According to r²SCAN, an In atom (neighbours O at 2.18, 2.19, 2.20, 2.20 and 2.23 Å; H at 1.92 Å; nearest metal In at 3.03 Å; 1.92 Å from the defect) at an O vacancy holding one H (charge -1; as H on metal; the missing O was bonded to 3 In; nearest metals In at 1.7 Å, In at 1.9 Å, In at 2.2 Å, In at 3.3 Å and In at 3.7 Å) in a-InZnO (In:Zn = 2:1) (remark: not checked against measurements; a learned potential made the glass; it may ionize in a larger cell; metals trap two of the electrons, and in HSE06 such forms are almost never as stable as charge +1; without the cell's charged background, about 0.2 eV higher per unit of positive charge; with the core hole its sign may differ) has an In 1s BE shift (initial state only) vs. mean In BE of the defect-free film of 0.57 eV and an initial-state ΔBE(In 1s) vs. the same atom without the defect of 0.18 eV.
At the r²SCAN level, an In atom (bonded to 6 O; 3.61 Å from the defect) at an O vacancy holding one H (charge +1; as H on metal; the missing O was bonded to 4 In; nearest metals In at 2.0 Å, In at 2.3 Å, In at 2.4 Å, In at 2.5 Å and In at 3.3 Å) in a-InGaO (In:Ga = 2:1) (remark: not checked against measurements; a learned potential made the glass; includes a lasting rearrangement of the glass; without the cell's charged background, about 0.2 eV higher per unit of positive charge; with the core hole its sign may differ) shows an In 1s BE shift (initial state only) vs. mean In BE of the defect-free film of -0.06 eV and an initial-state ΔBE(In 1s) vs. the same atom without the defect of -0.35 eV.
At the r²SCAN level, an In atom (bonded to 6 O; 2.60 Å from the defect) at interstitial H (charge -1; as a hydroxyl; nearest metals In at 2.6 Å, Zn at 2.6 Å, In at 2.7 Å, Ga at 2.8 Å and Ga at 3.0 Å) in non-crystalline In–Ga–Zn oxide with [In]:[Ga]:[Zn] = 3:2:1 (remark: not checked against measurements; a learned potential made the glass; it may ionize in a larger cell; metals trap two of the electrons, and in HSE06 such forms are almost never as stable as charge +1; without the cell's charged background, about 0.2 eV higher per unit of positive charge; with the core hole its sign may differ) shows an In 1s BE shift (initial state only) vs. mean In BE of the defect-free film of -0.08 eV and an initial-state ΔBE(In 1s) vs. the same atom without the defect of -0.05 eV.
At the r²SCAN level, an In atom (bonded to 4 O; to 5 O without the defect; 3.67 Å from the defect) at interstitial H (charge +1; as a hydroxyl; nearest metals Ga at 2.4 Å, Zn at 2.4 Å, Zn at 2.7 Å, In at 3.0 Å and In at 3.2 Å) in amorphous In-Ga-Zn oxide (In:Ga:Zn = 3:1:1) (remark: not checked against measurements; a learned potential made the glass; without the cell's charged background, about 0.2 eV higher per unit of positive charge; with the core hole its sign may differ) shows an In 1s BE shift (initial state only) vs. mean In BE of the defect-free film of 0.38 eV and an initial-state ΔBE(In 1s) vs. the same atom without the defect of 0.06 eV.
At the r²SCAN level, an In atom (bonded to 6 O; 3.49 Å from the defect) at interstitial H (charge -1; as a hydroxyl; nearest metals In at 2.6 Å, In at 2.6 Å, In at 2.9 Å, In at 3.2 Å and In at 3.5 Å) in a-InGaO (In:Ga = 3:1) (remark: not checked against measurements; a learned potential made the glass; metals trap two of the electrons, and in HSE06 such forms are almost never as stable as charge +1; without the cell's charged background, about 0.2 eV higher per unit of positive charge; with the core hole its sign may differ) shows an In 1s BE shift (initial state only) vs. mean In BE of the defect-free film of 0.38 eV and an initial-state ΔBE(In 1s) vs. the same atom without the defect of -0.12 eV.